First-principles data

Formula, Symmetry, System, Theory, Remark, Formation enthalpy [eV/atom]
tetragonal Fe3Co2Ni3, "P4mm, no. 99", -, r²SCAN, -, -0.03
monoclinic Sn2PtS6, "C2/m, no. 12", -, optB88-vdW, doubtful: it includes the strain energy of another functional's geometry, -0.57
tetragonal AgCu7, "P4/mmm, no. 123", -, BEEF-vdW, doubtful: it includes the strain energy of another functional's geometry, 0.07
trigonal BaSrPd2P2, "P-3m1, no. 164", -, PBEsol, -, -1.01
tetragonal IrRhGa8Al2, "I422, no. 97", -, r²SCAN, -, -0.36
orthorhombic V6Cr5Al, "Immm, no. 71", -, AM05, doubtful: it includes the strain energy of another functional's geometry, -0.09
trigonal BaZrPd2Sb2, "P-3m1, no. 164", -, WC, doubtful: it includes the strain energy of another functional's geometry, -0.91
orthorhombic Ca3FeN3, "Cmcm, no. 63", -, HSE06, doubtful: it includes the strain energy of another functional's geometry, -0.73
monoclinic ZrTeSe4, "P2/m, no. 10", "freestanding sheet, 1L", LDA, doubtful: it includes the strain energy of another functional's geometry, -0.60
MgCdZn3Te5, Cm, -, HSE06, -, -0.69
triclinic Re2SeTe3, "P-1, no. 2", "freestanding sheet, 1L", r2SCAN+rVV10, doubtful: it includes the strain energy of another functional's geometry, -0.13
LaFeSn3, I4mm, -, PBEsol, -, -0.44